Computed values

| crystal | method | valence band discontinuity ΔEv (positive if higher in ZrSe2) [eV] | conduction band discontinuity ΔEc (positive if higher in ZrSe2) [eV] |
|---|---|---|---|
| P-3m1 ZrSe2(0001) on F-43m BP(111)B | r2SCAN+rVV10 with HSE06 band edges | -0.0290 | -1.13 |